Simulation summary

When Bi3SbGe2O10 (P1) is calculated with r²SCAN+D3(BJ) (remark: doubtful: it includes the strain energy of another functional's geometry), the mixing enthalpy with respect to Cmc21 Bi$_2$GeO$_5$ and Cmc21 Sb$_2$GeO$_5$ is 3.628 meV/atom.